First-principles data

* Sc3Al2AgSe8 (space group R3m): HSE06 volume per atom 23.9 Å³ per atom
* VNb4 (space group C2/m): SG4 volume per atom 16.7 Å³ per atom